DFT results

According to r²SCAN+U, NbCr2O6 (space group No. 136) has a formation energy of -2.51 eV per atom.

At the the learned potential PET-MAD, at its own relaxed structure and not DFT's level, AcK3I6 (space group No. 5) shows a volume in a learned potential, at its own relaxed structure of 51.35 Å³ per atom, a formation energy in a learned potential, at its own relaxed structures of -1.692 eV per atom and an energy above rivals in a learned potential, at its own relaxed structures of 43 meV per atom.

According to r²SCAN+rVV10, Cs2Nb3Tc3Se6 (space group P-6) has a bulk modulus of 35 GPa.

At the HSE06 level, V2RbHS2 (space group No. 123) shows a calculated least direct gap of 2.16 eV and a density of 3.76 g/cm³.

According to r2SCAN, TiZrSb (space group No. 139) has a largest atomic moment of 0.12 μB and a size of the spin polarisation at Fermi level of 14 %.

At the r²SCAN+rVV10 level, CsBr2F (space group No. 63) shows a density of 3.75 g/cm³ and a cohesive energy of 2.64 eV/atom.

According to r2SCAN, Ti2Ba3O7 (space group No. 42) has a volume of 14.4 Å³ per atom.

According to r2SCAN, Au3RbS2 (space group No. 164) has a density of 7.27 g/cm³, an energy above competing phases of -12 meV/atom and a cohesive energy of 3.35 eV/atom.

At the r2SCAN level, Li2Ag2SiSe4 (space group Pban) shows a magnetic moment of 0.00 μB per atom.

At the derived from the filling of voids (a learned potential's choice of filling) level, MnAsO4 (space group P-1) (element: Mg) shows a capacity on filling it with Mg of 130 mAh/g.

According to r2SCAN, AlCo2SrO6 (space group No. 12) has a formation energy of -2.19 eV per atom.

At the r2SCAN level, scandium niobate (ScNbO4) (space group No. 12) shows a density of 3.69 g/cm³ and a cohesive energy of 6.79 eV/atom.

At the r2SCAN level, GaZnMg (space group No. 129) shows a volume of 17.7 Å³ per atom.

At the r2SCAN level, Ba3Er4O9 (space group R3) (remark: 4f moments left out) shows a magnetic moment of 0.00 μB per atom.

According to r²SCAN+rVV10, Sr4Ni11O25 (space group P-1) has a volume of 11.3 Å³ per atom.

At the r2SCAN level, LaPt4B (space group P6/mmm) shows a formation energy of -0.89 eV per atom.

According to r²SCAN+rVV10, K2CaHfSe4 (space group P2/m) has a mass that the first step gives off as Se of 6.4 %.

According to PBE, Cr2KCl5 (space group No. 123) has a volume of 33.0 Å³ per atom.

At the r²SCAN+rVV10 level, MnMg2PI3 (space group No. 156) shows a volume of 27.9 Å³ per atom.

According to r²SCAN+U, NiCdF5 (space group No. 2) has a volume of 12.7 Å³ per atom.

According to r2SCAN, Au2SrO4 (space group No. 88) has an electronic permittivity by r2SCAN of 5.84.

At the mBJ level, Hf2LuCsO6 (space group No. 71) shows a calculated excess of the least direct gap over the band gap in mBJ of 0.04 eV.

At the r2SCAN level, Ti2AgS4 (space group No. 12) shows a density of 4.12 g/cm³, an energy above competing phases of 19 meV/atom, a cohesive energy of 4.71 eV/atom and a states at Fermi level of 0.55 per eV per atom.

According to r2SCAN, W2TaN3 (space group No. 123) has a magnetic moment of 0.00 μB per atom.